Task: estimate the RPBE-D3(0) on r²SCAN+rVV10 geometries result for a lone Cl2 molecule on free-standing monolayer 1H-MoS2 with one Mo and its full shell of six S neighbours removed (remark: r2SCAN+rVV10 missed its lab check on the few such cases measured; the empty opening is metastable; one such state, which may not be the lowest).
Answer: energy change on dissociative chemisorption from the free gas -6.09 eV

Q: What does r²SCAN+rVV10 give for a single NO molecule on freestanding graphene with a pore formed by removing one six-carbon ring and capping each of the 6 edge atoms with one H (remark: r2SCAN+rVV10 missed its lab check on the few such cases measured; bonds of the sheet break open; the molecule pulls one of the sheet's atoms from its place; one such state, which may not be the lowest)?
A: The energy of the chemisorbed state relative to the free gas molecule is 0.216 eV.